First-principles data

At the DD-PBE0 on HSE06 geometries level, the Zn–Al complex (Zn_Ga–Al_Ga) in hexagonal gallium nitride (charge 0, spin 1/2, about C1 symmetry, nucleus: Ga with 4 N at 1.93 to 1.96 Å, 1.95 Å from the atom with the most spin, the 2nd highest in isotropic coupling's size of 3 such) (remark: the isotropic part lacks core polarization) shows an isotropic hyperfine parameter a(⁶⁹Ga) of -82.0 MHz and an axial hyperfine coupling constant b of ⁶⁹Ga (with A∥ = a + 2b) of 1.69 MHz.